First-principles data

Crystal & Space group & System & Method & Remark & Result \\
\hline
monoclinic hafnium oxide & - & La dopant on a Hf site paired with a Cu interstitial, lowest-energy structure taken separately for each charge & DFT-r2SCAN & the supercell may bias an open shell's anisotropy; not checked against measurements & linear strain dependence of the formation energy under in-plane biaxial tension on (001), defect charge +1, Fermi level pinned at the valence band edge -376 meV/%; strain derivative of the defect formation energy under uniaxial tension along [100], charge state +1, Fermi level at the VBM -159 meV/% \\
an extra Zr atom in hydrogenated amorphous silicon carbonitride (SiCN:H) with 39% H & - & charge 0, mean over cells & DFT-r2SCAN & the glass is a bond-switching model & q$_{Bader}$(Zr) at the migration saddle 2.08 e; total spin moment at the transition state (TS) of the hop 0.0 μB; d$_{NN}$(Zr) at the migration transition state 1.84 angstrom; strain energy of the glass at the transition state of migration 11.34 eV \\
a-Si$_{2}$N$_{2}$O & - & reaction Si-N + HCl → Si-Cl + H-N of one molecule with one Si-N bond, bond selected as typical, Si–N distance 1.7 Å, first shell of 4 N for the attacked Si and 3 Si for the leaving N, Si–N–Si angles involving the bond 111°, 116° & r²SCAN+rVV10 & this method missed its lab check on reaction energies; a learned potential made the glass; the molecule splits at another bond first; the attacked bond doesn't fully break & reaction energy relative to the gas-phase molecule and the pristine glass (negative = exothermic) 0.81 eV \\
surface reaction Ru(CH$_{2}$CHCHCH$_{2}$)(CO)$_{3}$(ads) → Ru(CH$_{2}$CHCHCH$_{2}$)(CO)$_{2}$(ads) + CO(ads) on CH$_{2}$CHCHCH$_{2}$-covered Ru(0001) (1.9 CH$_{2}$CHCHCH$_{2}$ per nm²) & - & in-plane cell area 1.59 nm² & rev-vdW-DF2 & - & d$_{TS}$(Ru-O), breaking bond 3.44 angstrom; imaginary frequency of the transition state (magnitude, rigid slab) 39 cm⁻¹; q$_{ads}$(TS), net Bader charge -1.40 e; zero-point energy correction to the forward activation energy -0.03 eV \\
amorphous phase of In-Ga-Zn-O with 2:1:3 cation stoichiometry & - & In atom (neighbours O at 2.09, 2.20, 2.24, 2.27 and 2.31 Å; nearest metal Zn at 2.96 Å; 1.83 Å from the defect) at an O vacancy with one H 2.1 Å away (charge 0; as H on metal; the missing O was bonded to 2 In, 1 Ga and 1 Zn; the metals nearest to the vacant site are In at 1.7 Å, In at 1.8 Å, Ga at 2.5 Å, Zn at 2.6 Å and Zn at 3.2 Å) & LAK on r²SCAN geometries & not checked against measurements; a learned potential made the glass; the isotropic part lacks core polarization; this form is never the stable one in HSE06 & A$_{iso}$(¹¹⁵In) 1386 MHz; ¹¹⁵In hyperfine coupling tensor principal component (smallest in magnitude) 1317 MHz; intermediate-magnitude principal value of the ¹¹⁵In hyperfine tensor 1321 MHz; ¹¹⁵In hyperfine coupling tensor principal component (largest in magnitude) 1519 MHz \\
lone Sb ad-atom directly on InAs(110), with no layer in between & - & - & transition-state theory on PBEsol with r²SCAN+rVV10's prefactor & the same calculation in r2SCAN+rVV10 missed its lab check on barriers & k$_{hop}$,2 per path, second-easiest direction (T = 25 °C) 0.00037 s⁻¹; k$_{hop}$,2 per path, second-easiest direction (T = 100 °C) 0.57 s⁻¹; k$_{hop}$,2 per path, second-easiest direction (T = 250 °C) 2500 s⁻¹; k$_{hop}$,2 per path, second-easiest direction (T = 400 °C) 260000 s⁻¹ \\
the gas-phase dissociative electron attachment e⁻ + SnF(hmds) → Sn(hmds)⁻ + F & - & hmds: bis(trimethylsilyl)amido & ωB97M-V//ωB97X-D3(BJ) & not checked against measurements & thermodynamic energy threshold E$_{thr}$ at 0 K 4.20 eV \\
amorphous phase of In-Ga-Zn-O with 10:1:1 cation stoichiometry & - & H atom (neighbours In at 1.73 Å (which has 4 O); nearest O at 2.69 and 2.83 Å) at an O vacancy holding two H (charge 0; as two H on metals; the missing O was bonded to 3 In and 1 Ga; nearest metals Ga at 1.8 Å, In at 2.3 Å, In at 2.4 Å, In at 2.5 Å and In at 3.6 Å) & HSE06 on r²SCAN geometries & such values missed their lab check, which had only other elements; a learned potential made the glass; includes a lasting rearrangement of the glass & ²H quadrupolar coupling constant (C_Q) 0.059 MHz; EFG asymmetry parameter η 0.02 \\
amorphous phase of In-Ga-Zn-O with 1:3:2 cation stoichiometry & - & O atom (bonded to 1 In, 2 Ga and 1 Zn; 2.70 Å from the defect) at an O vacancy (charge 0; the missing O was bonded to 1 In and 2 Ga; nearest metals Ga at 1.6 Å, Ga at 1.8 Å, In at 2.5 Å, Ga at 3.0 Å and Zn at 3.2 Å) & DFT-r2SCAN & such values missed their lab check; a learned potential made the glass & ¹⁷O NMR quadrupolar coupling parameter C_Q -2.82 MHz; EFG asymmetry parameter η 0.56 \\
Ge(100)-2×1 saturated with one OH and one H per dimer (OH groups aligned on one side of the row) & - & those unreacted Ge-H bonds that were held in place (4 per cell) around the step O-H* + Hf(NEtMe)4 → O-Hf(NEtMe)3* + HNEtMe, in-plane cell area of 1.3 nm² & finite-field PBEsol & not checked against measurements; the product may have lower forms; each bond is taken as a local mode & sum of the infrared intensities of their stretching vibrations after the step, for light polarized along the surface normal 55 km/mol \\
Ir & Fm-3m & F-O pair (F off-centre on a vacant Ir site and O off-centre on a vacant Ir site), 108-site supercell, 2.36 Å apart, on lattice sites 2.72 Å apart, sharing no host neighbours, F beside 3 Ir, O beside 2 Ir & DFT-r2SCAN & - & change in relaxation volume upon pair formation -0.3 Å3; largest displacement among the host lattice atoms 0.08 angstrom; F Bader charge -0.63 e; shortest F-Ir interatomic distance 2.22 angstrom; displacement of F from the ideal lattice site 0.70 angstrom; O Bader charge -0.73 e \\
amorphous InGaZnO$_{4}$ slab bearing 6.9 OH per square nanometer of surface & - & band of the Si-O stretch of O bonded to Ga and Si (one mode per cell) at the reacting site before the step O-H* + O-SiH2(NEt2)* → (O)2SiH2* + HNEt2 (earlier: SiH2(NEt2)2 binds at O-H and loses NEt2 as HNEt2), in-plane cell area of 1.2 nm² & r²SCAN+rVV10 & one small patch, and a learned potential made the glass & average length of the bonds undergoing the stretching vibration 1.621 angstrom; Cartesian IFC between the bonded atoms in the bond direction 27.9 eV/Å²; relative weight of the specified vibration in the band 58 % \\
adsorbate-free Mo(110) & - & C atom (bonded to H and 2 C, and to 2 Mo of the surface) of intact adsorbed NiCp2, adsorbate coverage of 0.89 per nm² & RPBE ΔSCF on r²SCAN+rVV10 geometries & not checked against measurements; partly dissociated, with a bond stretched by over 18%; at best metastable, as a reacted form is lower & work-function-corrected C 1s binding energy shift vs. C with 4 bonded H neighbours in CH$_{4}$ vapour (Φ of the adsorbate-free surface added) -2.25 eV \\
4H-SiC & P63mc & Al on Si's site next to C on Si's site, in its lowest form at each charge & DFT-HSE06 & not checked against measurements & formation energy change ΔE$_{form}$ of the defect in charge state 0 for a -1.5% hydrostatic change in cell volume -141 meV; formation energy change ΔE$_{form}$ of the defect in charge state 0 for a +1.5% hydrostatic change in cell volume 134 meV; formation energy at -2% (001) biaxial strain relative to the unstrained crystal, q = 0 -401 meV; formation energy at +2% (001) biaxial strain relative to the unstrained crystal, q = 0 298 meV; E$_{form}$(ε = -1%) − E$_{form}$(ε = 0), uniaxial σ ∥ [100], q = 0, lowest-energy orientation -114 meV; E$_{form}$(ε = +1%) − E$_{form}$(ε = 0), uniaxial σ ∥ [100], q = 0, lowest-energy orientation 49 meV \\
isolated Ni atom adsorbed on the bare (101) facet of anatase TiO$_{2}$ & - & - & r²SCAN+rVV10 & this method missed its lab check on metal adatoms; the adatom is metastable, as it's lower once it enters or rearranges the surface; it lies within the top layers, so is no ordinary adatom & ΔE$_{ads}$ from the free atom (negative = exothermic) -3.162 eV \\
H interstitial in amorphous In-Ga-Zn-O (In:Ga:Zn = 5:1:3) & - & 168-atom model no. 1 & HISS & a learned potential made the glass; the activation energy is too high, to judge by measurements & long-range migration barrier from the lowest-energy site, charge state +1 1.23 eV \\
SiCl adsorbed on Si-terminated tetragonal WSi2(112) precovered with 14.5 O per nm² & - & 1.24 nm² cell & rev-vdW-DF2 & the surface itself rearranges; the layer rearranges into a higher form than its reference, and a lower one may exist; the layer has a lower arrangement that the search missed; may include a further rebuilding of the surface & shortest adsorbate-surface Si-Si bond length 2.33 angstrom; nearest-neighbour Si_ads–W_surf distance 2.44 angstrom; r(Si–Cl) within the adsorbate 2.06 angstrom \\
single-layer NbOI$_{2}$-type TaOClBr with Cl up and Br down & - & undistorted form, lattice and atoms fully relaxed & DFT (LDA) & not checked against measurements; it has no polar well & relative energy vs. the polar state 0.01 meV per 8-atom cell \\
decomposition of surface-bound CH$_{3}$CH$_{2}$O to surface-bound CH$_{3}$CHO and hydrogen adatom on Ni(111) & - & - & RPBE//rev-vdW-DF2 & - & forward barrier E$_{a}$,fwd, referenced to the adsorbed reactant 1.00 eV \\
tetragonal zirconia & - & Fe dopant on a Zr site & DD-RSH-CAM & this charge state isn't settled & d$_{min}$(Fe–O), q = -1 1.95 angstrom; displacement of Fe from the lattice site in charge state -1 0.00 angstrom; d$_{min}$(Fe–O), q = -2 2.09 angstrom; displacement of Fe from the lattice site in charge state -2 0.02 angstrom; d$_{min}$(Fe–O), q = -4 2.03 angstrom; displacement of Fe from the lattice site in charge state -4 0.16 angstrom \\
(NH$_{2}$ + H)/AlN(10$\bar{1}$0) (one Al-NH$_{2}$ bond per top Al, one N-H bond per top N) & - & surface N atom (bonded to H and Al, and to Ta of the adsorbate; accepting an H bond from N, donating an H bond to N; level with the adsorbate-free surface's top heavy atom) beside the adsorbed product of the step N-H* + N-Ta(NH2)4* → (N)2Ta(NH2)3* + NH3 (earlier: TaCl5 binds at N-H and loses Cl as HCl, then NH3 replaces the grafted group's Cl with NH2, releasing HCl (four times)), adsorbate coverage of 1.08 per nm² & r²SCAN ΔSCF on r²SCAN+rVV10 geometries & its lab check passed, but had no case like this; one NH2 had gained or lost an atom beforehand, which the equation doesn't show; the product may have lower forms & N 1s binding energy (referenced to the vacuum level of the adsorbate-free surface, calibrated to one measured line) 400.68 eV; ΔE$_{B}$(N 1s) relative to the substrate line -0.18 eV; initial-state part of BE(N 1s) − BE(substrate N 1s) -0.35 eV; final-state (screening) contribution to the N 1s binding energy shift from the substrate line 0.17 eV \\
Ru substituting for Al at the coincidence interface of Al-terminated θ-CuAl2(001) with two sheets of graphene & - & substituting on the most open Al site, one solute atom per 1.08 nm², matched at 3:20 surface cells, rotated by 15°, graphene strained by 3.5% and -0.4% & r²SCAN+rVV10 & not checked against measurements; an idealized interface, with no sites tried inside the graphene; the solute relaxes over 1 Å off that site & segregation energy E$_{seg}$ (zero: solute substituting in bulk CuAl$_{2}$, negative: bound) -0.01 eV \\
oxygen vacancy near the a-ZrO$_{2}$/a-SiO$_{2}$ interface & - & a-ZrO$_{2}$, 5.7 Å from interface 2, 3-Zr-bonded site, E$_{F}$ at a-ZrO$_{2}$ VBM, chemical potential from the O$_{2}$ molecule & HISS & one site in one model; a lower structure may be missing; not checked against measurements & defect formation energy E$_{f}$ for q = +2 -1.31 eV \\
gas-phase dissociative electron attachment e⁻ + CoCl2(SMe2) → CoCl(SMe2) + Cl⁻ & - & - & CCSD(T)//ωB97X-D3(BJ) & not checked against measurements & thermodynamic energy threshold E$_{thr}$ at 0 K 0.10 eV \\